DFT results

| compound | symmetry | theory | result | experimental value |
|---|---|---|---|---|
| Fe3Rh5Sn5Ti5 | I-4m2, no. 119 | DFT-LDA | net spin moment 0.00 μ_B/atom | - |
| FeCo7 | P-6m2 | r²SCAN | volume 10.8 Å³/atom | - |
| NdCrS3 | Pnma | r²SCAN | volume 19.2 Å³/atom | - |
| CrS | C2/c | r²SCAN | calculated density 4.18 g/cm³; cohesion energy 4.10 eV/atom | density 4.14 g/cm³ (monoclinic); CrS (phase not stated): cohesive energy 824 kJ/mol (heats of formation) |